Calculations on BaTiO3 (perovskite, 8 f.u. cell, 2 La in place of Ba, 2 Ga in place of Ti) (solid solution modeled by a single SQS, zero applied stress, Cm space group, a ≤ b ≤ c in pseudocubic notation) with DFT-PBEsol (remark: not checked against measurements; includes local shifts around the defects) yield an average polar displacement of Ti along a of 0.033 Å, a mean Ti polar displacement ⟨ub⟩ of 0.060 Å and a c component of the average Ti polar displacement of 0.060 Å. With LC-ωPBE-D3(BJ)/SMD//B3LYP-D4, we obtain for the aqueous reaction H2O2 + In(OH)2(OInF2(H2O))(H2O) → InF2(OOH)(H2O) + In(OH)3(H2O) (undissociated molecules at 1 mol/L in pure water, no explicit solvent) (remark: checked against only a few measurements) a Gibbs free energy of reaction at 25 °C of 58.6 kJ mol⁻¹. With r2SCAN molecular dynamics, we obtain for the recoil ejection of Hf from the surface of initially clean amorphous HfO2 in which O is replaced by 2 Br, 0.8 per square nanometre (kick along the outward normal to the Hf atom, which has 5 Hf-O and 1 Hf-Br bonds to the surface and lies 1.65 Å below the highest atom, 1.19 nm² cell at 0 K, one trajectory after a recoil of 19.2 eV, the departing fragment being the kicked atoms with any ligands that hung on them, less any that have broken away) (remark: a learned potential made the glass) a rise of the departing fragment at 109.49 fs of 3.50 Å, a rise of the departing fragment at 145.04 fs of 4.00 Å, a rise of the departing fragment at 184.38 fs of 4.53 Å, a rise of the departing fragment at 212.8 fs of 5.00 Å, a rise of the departing fragment at 244.82 fs of 5.50 Å and a rise of the departing fragment at 286.74 fs of 6.02 Å. With DD-r2SCAN, we obtain for Te replacing O (Te_O) in bixbyite In2O3 [Ia-3] (total spin moment of 1 μB in the +3 charge state and 0 μB in the +2 charge state, with a metastable structure in the +3 charge state) (remark: it has rearranged away from the named sites; one charge is never the lowest (negative U); one vibration describes it poorly; such barriers missed their lab check, and real ones can be far lower) a height of the crossing point above the initial-state minimum in the configuration coordinate diagram, electron capture at q = +3 of 0.66 eV and a Marcus activation energy for electron capture by the defect in charge state +3 of 0.39 eV.